model 2 of the a-SiO2/a-InGaZnO4 interface with a nearby O vacancy and added H (z = 0.5 Å into amorphous SiO2, with z = 0 at interface 2) was studied in HSE (remark: one site in one model; shallow levels aren't counted; the passivant doesn't stay bonded at the defect; its depth differs with its charge), where its lowest-formation-energy charge state with the Fermi level at the valence band edge of amorphous InGaZnO4 equals 3 e and its thermodynamically stable charge state for E_F at the a-InGaZnO4 CBM equals 1 e.